wurtzite GaN (space group P63mc), Mn on Ga's site next to interstitial N, charge -1, spin 2, about Cs symmetry, nucleus: Ga with 4 N at 1.85 to 1.94 Å, 3.36 Å from the atom with the most spin, mean of 2 alike / HSE06 (remark: the isotropic part lacks core polarization) / isotropic hf interaction constant a of ⁶⁹Ga 14.0 MHz / ⁶⁹Ga anisotropic hyperfine parameter b (A∥ = a + 2b) 0.99 MHz
beta-Ga2O3 (space group C2/m, monoclinic), Al–Li defect pair (Al_Ga–Li_Ga), charge -1, spin 1/2, on the Ga site with 4 O at a mean 1.84 Å and the Ga site with 6 O at a mean 2.00 Å, about C1 symmetry, nucleus: Ga with 6 O at 1.93 to 2.09 Å, 2.01 Å from the atom with the most spin / DD-PBE0 on HSE06 geometries (remark: the isotropic part lacks core polarization) / isotropic hf interaction constant a of ⁶⁹Ga -66.8 MHz / ⁶⁹Ga anisotropic hyperfine parameter b (A∥ = a + 2b) -0.92 MHz
GaAs (gallium arsenide), Ir atom occupying a Ga lattice site (Ir_Ga), charge 0, spin 1, about Cs symmetry, nucleus: Ga with 4 As at 2.45 Å, 4.05 Å from the atom with the most spin, mean of 2 alike / PBEsol on HSE06 geometries (remark: the ground state is unsure; the isotropic part lacks core polarization) / isotropic hf interaction constant a of ⁶⁹Ga 50.3 MHz / ⁶⁹Ga anisotropic hyperfine parameter b (A∥ = a + 2b) 3.10 MHz